With r2SCAN on rescaled PBEsol geometries, we obtain for a free-standing 2.38 nm thick (0001) film of Co (P6₃/mmc) (12-atomic-layer-thick film) (remark: not checked against measurements) a formation energy per atom relative to the parent bulk crystal at 0 K of 0.120 eV atom⁻¹ and an effective surface energy γ_eff at 0 K (excess energy per nominal area) of 2.18 J/m².